DFT results

Within LAK on r2SCAN geometries, an O atom (bonded to 1 In and 2 Ga; 3.38 Å from the defect) at interstitial H (charge -1; as H on metal; nearest metals In at 1.8 Å, Ga at 2.5 Å, Ga at 2.7 Å, Ga at 2.9 Å and Ga at 3.0 Å) in amorphous In-Ga oxide (In:Ga = 1:5) (remark: such values missed their lab check; a learned potential made the glass; usually not the lowest form at this charge) is found to have a nuclear quadrupole coupling constant C_Q of ¹⁷O of 4.84 MHz.
An O atom (bonded to 2 In, 1 Ga and 1 Zn; 3.85 Å from the defect) at interstitial H (charge -1; as a hydroxyl; nearest metals Ga at 2.5 Å, Ga at 2.5 Å, Ga at 2.8 Å, In at 2.8 Å and In at 3.0 Å) in amorphous In-Ga-Zn oxide (In:Ga:Zn = 1:2:1) was studied in HSE06 on r2SCAN geometries (remark: such values missed their lab check; a learned potential made the glass; it may ionize in a larger cell; metals trap two of the electrons, and in HSE06 such forms are almost never as stable as charge +1; includes a lasting rearrangement of the glass), where its nuclear quadrupole coupling constant C_Q of ¹⁷O equals -2.94 MHz.
Within LAK on r2SCAN geometries, an O atom (bonded to 3 Ga; 2.90 Å from the defect) at an O vacancy (charge +2; the missing O was bonded to 3 Ga; nearest metals Ga at 1.9 Å, Ga at 2.6 Å, Ga at 2.8 Å, Ga at 3.0 Å and Ga at 3.0 Å) in amorphous oxide of Ga and Zn in the atomic ratio 5:1 (remark: such values missed their lab check; a learned potential made the glass; includes a lasting rearrangement of the glass) is found to have a nuclear quadrupole coupling constant C_Q of ¹⁷O of 5.43 MHz.
An O atom (bonded to 3 In and 1 Zn at 2.04 to 2.23 Å) in amorphous In-Ga-Zn oxide (In:Ga:Zn = 3:2:1) (defect-free, quenched sample 6) was studied in r2SCAN with semicore states (remark: such values missed their lab check; a learned potential made the glass), where its nuclear quadrupole coupling constant C_Q of ¹⁷O equals -2.13 MHz.
Within LAK on r2SCAN geometries, an O atom (bonded to 1 In and 2 Ga at 1.85 to 2.18 Å) in amorphous In-Ga-Zn oxide (In:Ga:Zn = 1:4:1) (defect-free, quenched sample 3) (remark: such values missed their lab check; a learned potential made the glass) is found to have a nuclear quadrupole coupling constant C_Q of ¹⁷O of 5.97 MHz.
An O atom (bonded to 1 In and 3 Zn at 1.94 to 2.23 Å) in amorphous oxide of In and Zn in the atomic ratio 2:1 (undefected host, quenched structure no. 6) was studied in r2SCAN with semicore states (remark: such values missed their lab check; a learned potential made the glass), where its nuclear quadrupole coupling constant C_Q of ¹⁷O equals -2.23 MHz.
An O atom (bonded to 2 In and 2 Zn at 1.90 to 2.21 Å) in amorphous In-Ga-Zn oxide (In:Ga:Zn = 2:1:3) (defect-free, quenched sample 6) was studied in LAK on r2SCAN geometries (remark: such values missed their lab check; a learned potential made the glass), where its nuclear quadrupole coupling constant C_Q of ¹⁷O equals 3.07 MHz.
Within DFT (r2SCAN), an O atom (of a hydroxyl; neighbours Ga at 1.89 Å (which has 5 O), In at 2.10 Å (6 O), Zn at 2.27 Å (5 O); H at 0.990 Å; 0.99 Å from the defect) at interstitial H (charge +1; as a hydroxyl; nearest metals Ga at 2.4 Å, Ga at 2.5 Å, Ga at 2.6 Å, In at 2.8 Å and Zn at 2.8 Å) in amorphous In-Ga-Zn-O (In:Ga:Zn = 2:3:1) (remark: such values missed their lab check; a learned potential made the glass) is found to have a nuclear quadrupole coupling constant C_Q of ¹⁷O of -4.97 MHz and an EFG tensor asymmetry of 0.63.
An O atom (neighbours Ga at 1.88 Å (which has 4 O), Ga at 1.96 Å (4 O), Zn at 2.15 Å (3 O), In at 2.16 Å (5 O); 2.33 Å from the defect) at an O vacancy (charge 0; the missing O was bonded to 2 In, 1 Ga and 1 Zn; nearest metals Zn at 1.7 Å, Ga at 2.0 Å, In at 2.4 Å, In at 2.6 Å and Ga at 3.2 Å) in amorphous In-Ga-Zn oxide (In:Ga:Zn = 4:1:1) was studied in DFT (r2SCAN) (remark: such values missed their lab check; a learned potential made the glass), where its nuclear quadrupole coupling constant C_Q of ¹⁷O equals 2.61 MHz and its EFG tensor asymmetry equals 0.36.
Within LAK on r2SCAN geometries, an O atom (bonded to 1 In and 2 Ga; to 2 In and 1 Ga without the defect; 1.79 Å from the defect) at an O vacancy (charge +2; the missing O was bonded to 1 In and 2 Ga; nearest metals Ga at 2.1 Å, In at 2.3 Å, Ga at 2.4 Å, Ga at 3.0 Å and In at 3.5 Å) in amorphous In-Ga oxide (In:Ga = 1:1) (remark: such values missed their lab check; a learned potential made the glass) is found to have a nuclear quadrupole coupling constant C_Q of ¹⁷O of 4.67 MHz.
Within LAK on r2SCAN geometries, an O atom (bonded to 3 In and 1 Ga at 1.90 to 2.46 Å) in amorphous In-Ga-Zn-O (In:Ga:Zn = 10:1:1) (undefected host, quenched structure no. 7) (remark: such values missed their lab check; a learned potential made the glass) is found to have a nuclear quadrupole coupling constant C_Q of ¹⁷O of 3.00 MHz.
An O atom (bonded to 1 In and 2 Ga at 1.83 to 2.16 Å) in amorphous oxide of In and Ga in the atomic ratio 1:2 (undefected host, quenched structure no. 7) was studied in r2SCAN with semicore states (remark: such values missed their lab check; a learned potential made the glass), where its nuclear quadrupole coupling constant C_Q of ¹⁷O equals 4.18 MHz.
Within LAK on r2SCAN geometries, an O atom (bonded to 2 In and 1 Ga at 1.84 to 2.20 Å) in amorphous In-Ga oxide (In:Ga = 2:1) (defect-free, quenched sample 6) (remark: such values missed their lab check; a learned potential made the glass) is found to have a nuclear quadrupole coupling constant C_Q of ¹⁷O of 3.29 MHz.
Within LAK on r2SCAN geometries, an O atom (bonded to 3 Ga; 3.41 Å from the defect) at interstitial H (charge -1; as a hydroxyl; nearest metals Ga at 2.5 Å, Ga at 2.6 Å, Ga at 3.1 Å, Ga at 3.1 Å and Ga at 3.2 Å) in a-Ga2O3 (remark: such values missed their lab check; a learned potential made the glass; metals trap two of the electrons; includes a lasting rearrangement of the glass) is found to have a nuclear quadrupole coupling constant C_Q of ¹⁷O of 4.75 MHz.
Within LAK on r2SCAN geometries, an O atom (bonded to 4 Zn; 2.90 Å from the defect) at interstitial H (charge -1; as a hydroxyl; nearest metals Zn at 2.2 Å, Zn at 2.3 Å, Zn at 2.3 Å, Zn at 2.4 Å and Zn at 2.5 Å) in amorphous oxide of Ga and Zn in the atomic ratio 1:5 (remark: such values missed their lab check; a learned potential made the glass; it may ionize in a larger cell; metals trap two of the electrons, and in HSE06 such forms are almost never as stable as charge +1) is found to have a nuclear quadrupole coupling constant C_Q of ¹⁷O of 2.91 MHz.
An O atom (bonded to 2 In, 1 Ga and 1 Zn; 2.84 Å from the defect) at an O vacancy holding one H (charge +1; as H on metal; the missing O was bonded to 1 Ga and 3 Zn; nearest metals Zn at 1.8 Å, Zn at 1.8 Å, Zn at 2.2 Å, Ga at 2.7 Å and Zn at 3.3 Å) in amorphous In-Ga-Zn oxide (In:Ga:Zn = 1:1:2) was studied in DFT (r2SCAN) (remark: such values missed their lab check; a learned potential made the glass), where its nuclear quadrupole coupling constant C_Q of ¹⁷O equals -3.34 MHz and its EFG tensor asymmetry equals 0.49.
An O atom (bonded to 2 In and 2 Zn; 3.80 Å from the defect) at an O vacancy holding one H (charge -1; as H on metal; the missing O was bonded to 1 In and 3 Zn; nearest metals Zn at 1.9 Å, Zn at 2.0 Å, Zn at 2.1 Å, In at 2.2 Å and Zn at 3.1 Å) in amorphous oxide of In and Zn in the atomic ratio 1:3 was studied in DFT (r2SCAN) (remark: such values missed their lab check; a learned potential made the glass; it may ionize in a larger cell; metals trap two of the electrons, and in HSE06 such forms are almost never as stable as charge +1), where its nuclear quadrupole coupling constant C_Q of ¹⁷O equals 3.49 MHz and its EFG tensor asymmetry equals 0.23.
Within DFT (r2SCAN), an O atom (bonded to 2 Ga and 1 Zn; 2.96 Å from the defect) at interstitial H (charge -1; as H on metal; nearest metals Zn at 1.8 Å, In at 2.0 Å, Zn at 2.0 Å, Ga at 3.1 Å and Zn at 3.6 Å) in amorphous In-Ga-Zn-O (In:Ga:Zn = 1:3:2) (remark: such values missed their lab check; a learned potential made the glass; usually not the lowest form at this charge; includes a lasting rearrangement of the glass) is found to have a nuclear quadrupole coupling constant C_Q of ¹⁷O of 4.96 MHz and an EFG tensor asymmetry of 0.71.
Within LAK on r2SCAN geometries, an O atom (bonded to 2 Ga and 1 Zn; 2.48 Å from the defect) at an O vacancy holding two H (charge 0; as two H on metals; the missing O was bonded to 2 Ga and 1 Zn; nearest metals Ga at 1.7 Å, Ga at 1.9 Å, Zn at 2.0 Å, Zn at 3.0 Å and Ga at 3.1 Å) in amorphous oxide of Ga and Zn in the atomic ratio 2:1 (remark: such values missed their lab check; a learned potential made the glass) is found to have a nuclear quadrupole coupling constant C_Q of ¹⁷O of 5.07 MHz.
An O atom (bonded to 3 In and 1 Zn; 3.84 Å from the defect) at interstitial H (charge +1; as a hydroxyl; nearest metals Ga at 2.3 Å, Ga at 2.6 Å, In at 2.8 Å, Zn at 2.9 Å and In at 3.0 Å) in a-InGaZnO4 model prepared by cooling at 3 K/ps was studied in LAK on r2SCAN geometries (remark: such values missed their lab check; a learned potential made the glass; includes a lasting rearrangement of the glass; the sign means little, as η is near 1), where its nuclear quadrupole coupling constant C_Q of ¹⁷O equals -1.67 MHz.
An O atom (bonded to 1 In, 1 Ga and 2 Zn at 1.85 to 2.21 Å) in amorphous In-Ga-Zn oxide (In:Ga:Zn = 1:3:6) (defect-free, quenched sample 8) was studied in r2SCAN with semicore states (remark: such values missed their lab check; a learned potential made the glass), where its nuclear quadrupole coupling constant C_Q of ¹⁷O equals 2.47 MHz.
Within LAK on r2SCAN geometries, an O atom (bonded to 2 Ga and 1 Zn; to 2 Ga and 2 Zn without the defect; 2.78 Å from the defect) at an O vacancy (charge 0; the missing O was bonded to 1 Ga and 2 Zn; nearest metals Zn at 1.4 Å, Ga at 1.7 Å, Zn at 1.9 Å, Ga at 3.1 Å and Ga at 3.4 Å) in amorphous oxide of Ga and Zn in the atomic ratio 1:1 (remark: such values missed their lab check; a learned potential made the glass) is found to have a nuclear quadrupole coupling constant C_Q of ¹⁷O of 3.75 MHz.
An O atom (bonded to 4 In; 3.53 Å from the defect) at interstitial H (charge +1; as a hydroxyl; nearest metals Zn at 2.4 Å, In at 2.7 Å, In at 2.8 Å, In at 3.0 Å and In at 3.5 Å) in amorphous In-Zn oxide (In:Zn = 5:1) was studied in DFT (r2SCAN) (remark: such values missed their lab check; a learned potential made the glass), where its nuclear quadrupole coupling constant C_Q of ¹⁷O equals 3.37 MHz and its EFG tensor asymmetry equals 0.41.
Within LAK on r2SCAN geometries, an O atom (bonded to 1 Ga and 3 Zn at 1.87 to 2.10 Å) in amorphous In-Ga-Zn-O (In:Ga:Zn = 1:1:4) (undefected host, quenched structure no. 5) (remark: such values missed their lab check; a learned potential made the glass; the sign means little, as η is near 1) is found to have a nuclear quadrupole coupling constant C_Q of ¹⁷O of -1.74 MHz.